GGA-PBE run on MgS (101̄0) surface (No. 186), t_film = 10.5 Å finished: mean distance to the nearest neighbour = 2.378 Å, distance between the film's outermost nuclei = 10.13 Å, shortest distance between two atoms = 2.271 Å
RPBE run on Mo₂V₂Se₃Te₅ (No. 6), 2D sheet, 1 layer thick finished: density of states within about 0.2 eV of the Fermi level = 0.497 states/eV per atom